With r²SCAN+rVV10 with independent particles and r²SCAN+rVV10's gap, we obtain for ordered Hg0.75Zn0.25S (space group P-43m, cubic) (gap: own, wavelength: 589, thickness: 500) a spread of the absorption onset energy E_onset between polarisations of 0.00 eV, an abs. coeff. (589 nm) of 9.66 per μm, a theoretical maximum solar cell efficiency for a film 500 nm thick of 9.1 % and a high-frequency dielectric constant ε∞ in the independent-particle approximation of 9.09.

Calculations on LiRb2SbCl6 (space group Fm-3m, cubic) (gap: G0W0, wavelength: 589, thickness: 500) with r²SCAN with independent particles and G0W0's gap yield a spread of the absorption onset energy E_onset between polarisations of 0.00 eV, an abs. coeff. (589 nm) of 0.00 per μm, a theoretical maximum solar cell efficiency for a film 500 nm thick of 0.0 %, a high-frequency dielectric constant ε∞ in the independent-particle approximation of 3.15 and an Abbe number of 30.3.

Calculations on xenotime yttrium phosphate (gap: HSE06, wavelength: 589, thickness: 500) with r²SCAN with independent particles and HSE06's gap yield a spread of the absorption onset energy E_onset between polarisations of 0.15 eV, an abs. coeff. (589 nm) of 0.00 per μm, a theoretical maximum solar cell efficiency for a film 500 nm thick of 0.0 %, a high-frequency dielectric constant ε∞ in the independent-particle approximation of 2.98 and an Abbe number of 72.3.